TaRh2 (I41/amd), (001) surface, 12.0 Å film / DFT-PBEsol / surface formation energy 2.91 J/m^2